Computed values

[r²SCAN] Ca/InAs(110) metal-semiconductor junction: specific interface energy γi = -3.35 J/m^2
[r²SCAN] Ni2Si on Si(110), with segregated La: specific interface energy γi = 0.813 J/m^2
[r²SCAN] Hf3Si2/Cd2SeTe(001) metal-semiconductor junction: specific interface energy γi = -0.0584 J/m^2
[r²SCAN] TaC/Si(001) metal-semiconductor junction: specific interface energy γi = 1.29 J/m^2